DFT results

| formula | symmetry | functional | formation energy [eV/atom] |
|---|---|---|---|
| PtBa2SiO6 | C2/c, No. 15 | r²SCAN | -2.3 |